Calculated properties

CsAgF4 [#189] by r²SCAN => net magnetization 0.00 μ_B/atom